Calculated properties

Q: What does HSE give for the (110) face of intermetallic YPtGa₄ (Cmcm) (d_slab = 12.2 Å) (remark: doubtful: it includes the strain energy of another functional's geometry)?
A: The surface formation energy is 1.25 J m⁻².

Task: estimate the r²SCAN result for intermetallic SnPb₃ (I4̄2d).
Answer: volumetric mass density 9.839 g/cc, mean distance to the closest neighbouring atom 3.137 angstrom, unit-cell edge length a 8.747 angstrom, unit cell dimension c 6.532 angstrom, average nearest-neighbor distance around Sn (CN = 6) 3.152 angstrom and average nearest-neighbor distance around Pb (CN = 6) 3.249 angstrom

Q: What does DFT-LDA give for a sheet of SbSeCl (R-3m) (5 layers) (remark: doubtful)?
A: The electron affinity χ is 5.68 eV.

Q: What does GGA-PBEsol give for Pb substituting for Sb (Pb_Sb) in stephanite (Ag₅S₄Sb) (1 out of 4)?
A: The substitution energy is 0.00 eV.

Q: What does vdW-DF3-opt1 give for Zr4N3 (P-1)?
A: The density of states within about 0.4 eV of the Fermi energy is 0.387 states/eV per atom.

Q: What does r²SCAN give for Pb substituting for Al (Pb_Al) in intermetallic YCuAl (P31m) (1 out of 9)?
A: The unit-cell edge length a is 7.096 angstrom, the unit cell dimension c is 3.996 angstrom, the avg. dopant–NN distance (12 neighbors) is 3.056 angstrom and the volume change per atom is 1.612 %.

Task: estimate the r²SCAN result for Fe substituting for W (Fe_W) (site 1 of 3) in SeTe₃W₂ (P6̄m2) (1 out of 12) (remark: doubtful: the moment doesn't fit the electron count, so bands are partly filled on this k-mesh).
Answer: total magnetization of the cell 2.124 Bohr magnetons and largest atomic spin magnetic moment 3.466 Bohr magnetons

Q: What does DFT-LDA give for the (112̄0) face of niobium vanadium gallium carbide (Nb₃VGa₂C₂) (P3m1) (d_slab = 7.7 Å)?
A: The density of states within about 0.2 eV of the Fermi energy is 0.723 states/eV per atom.

Task: estimate the GGA-PBEsol result for Cu3TaSSe3 (R3m).
Answer: K_0 41 GPa

Task: estimate the HISS result for the (101) face of titanium niobium germanide (Ti₄NbGe₃) (I4/mcm) (d_slab = 11.3 Å).
Answer: vacuum work function 3.81 eV

Q: What does HSE give for intermetallic Mg₄Ag₃Ga (P4/mmm) (remark: doubtful)?
A: The density of states within about 0.4 eV of the Fermi energy is 0.246 states/eV per atom.

Q: What does GGA-PBEsol give for a neutral Co monovacancy (V_Co) (6-fold site) in intermetallic HfCoAl (P31m) (27-atom supercell)?
A: The density of states within about 0.4 eV of the Fermi energy is 0.676 states/eV per atom.

Q: What does HSE give for the (101) face of lanthanum tin oxide (La₆Sn₃O₂) (I4/mmm) (d_slab = 4.8 Å)?
A: The calculated bandgap energy is 0.00 eV.

Q: What does HSE give for Au2ZnAt4 (I-42m)?
A: The calculated bandgap energy is 1.01 eV.

Q: What does GGA-PBEsol give for the (001) face of orthorhombic potassium cyanide (Pmmn) (d_slab = 21.1 Å)?
A: The surface formation energy is 0.32 J m⁻².

Q: What does DFT-LDA give for the (112̄0) face of AcO₆ScTe (P312) (d_slab = 10.7 Å)?
A: The calculated bandgap energy is 2.45 eV.

Q: What does r²SCAN give for C₂Co₄FeRuSc₂ (I4/mmm)?
A: The density of states within about 0.4 eV of the Fermi energy is 0.494 states/eV per atom, the spin polarisation near the Fermi level is 0.13 %, the Hill shear modulus is 87.56 GPa, the E_VRH is 229.3 GPa, the largest atomic spin magnetic moment is 1.851 Bohr magnetons and the formation energy referenced to the P4/mmm phases of ScRuCo₂C and ScFeCo₂C is -14.07 meV per atom.

Task: estimate the GGA-PBEsol result for Mg substituting for Ag (Mg_Ag) (6-fold site) in intermetallic LaAg₅ (P6/mmm) (1 out of 30) (remark: doubtful).
Answer: substitution energy -0.15 eV

Q: What does GGA-PBEsol give for P substituting for S (P_S) (site 1 of 2) in a sheet of Mo₂S₂SeTe (1 out of 12) (remark: doubtful)?
A: The vacuum work function is 5.12 eV.

Task: estimate the HSE result for As substituting for Ge (As_Ge) in a sheet of GeSbTe₃ (dopant: As, 25%) (remark: doubtful).
Answer: vacuum work function 4.99 eV

Q: What does DFT-LDA give for Sn substituting for Bi (Sn_Bi) in rubidium potassium bismuth iodide (RbK₂BiI₆) (R3) (1 out of 4)?
A: The total magnetization of the cell is 0.959 Bohr magnetons and the largest atomic spin magnetic moment is 0.193 Bohr magnetons.

Task: estimate the r²SCAN result for a (100)-cut slab of intermetallic Ru₄Ir₄Co (with a thickness of about 8 Å, orientation given in the ordered crystal's own axes).
Answer: net magnetic moment μ 0.32 Bohr magnetons per atom

Task: estimate the Stillinger-Weber (force field) result for HgSSe₂Zn₂ (Cm).
Answer: lowest Γ-point phonon frequency excluding acoustic modes (imaginary reported as negative) 71.62 cm-1

Task: estimate the GGA-PBEsol result for the (010) face of sodium gold selenide (NaAuSe₂) (P2₁/c) (d_slab = 16.7 Å).
Answer: electron affinity χ 4.50 eV